First-principles data

Task: estimate the r²SCAN+D4 result for rhombohedral Bi5Sb3 (No. 160) (uniaxially strained by +1.6% along [11-20]).
Answer: strain energy per atom 1.450 meV atom⁻¹ and uniaxial stress (tension positive) 0.910 GPa

Task: estimate the PBEsol result for orthorhombic GeO8Si2Sn (No. 65) (at 15 GPa).
Answer: reciprocal of the direction-averaged inverse hole effective mass 1.259 m_e

Q: What does PBEsol give for MnFe3N (Pm-3m) (-1% uniaxial strain along [110]) (remark: doubtful)?
A: The density of states N(E) averaged over approximately EF ± 0.2 eV is 1.284 states/eV per atom.

Task: estimate the PBE result for GeSnSTe (P4/mmm) (at 2 GPa).
Answer: average volume per atom 25.9 Å3/atom